First-principles data

cubic perovskite Br₃PbRb was studied in HSE06@PBE, where its calculated band gap equals 2.12 eV. Cs2AgInCl6 double perovskite (Fm-3m) (-1% uniaxial strain along [111]) was studied in LDA, where its calculated band gap equals 0.64 eV. Within LDA, AlVC2 (P3m1) (-2% biaxial strain in the (0001) plane) is found to have a calculated band gap of 0.00 eV. Within LAK, Al₈Fe₄Zr (I4/mmm) (collinear AFM, moments changing sign from one (110) plane to the next) is found to have a calculated band gap of 0.00 eV. As₂Ga₃P (P6₃mc) was studied in HSE06@PBE, where its calculated band gap equals 1.29 eV. Within GLLB-SC, ordered ZnS₀.₅Se₀.₅ (P-4m2) is found to have a calculated band gap of 2.89 eV. Within PBEsol, NaLuS2 (R-3m) (+4.5% uniaxial strain along [1-100]) is found to have a calculated band gap of 2.11 eV. Within PBE, GaHg₂Ni₃ (P4/mmm) (+1.5% strain along [110], no Poisson relaxation) is found to have a calculated band gap of 0.00 eV. BiLi₃S₃ (R3c) (pressurized to 15 GPa) was studied in PBE, where its calculated band gap equals 1.85 eV. 6H-ZnS (P63mc) was studied in PBEsol, where its calculated band gap equals 2.11 eV. Experiment gives it a band gap of 3.84 eV (6H). Within HSE06@PBE, ordered Cd₀.₈₇₅Hg₀.₁₂₅Se (P3m1) is found to have a calculated band gap of 0.98 eV. ordered InP₀.₂₅As₀.₇₅ (Cmm2) was studied in PBE, where its calculated band gap equals 0.00 eV.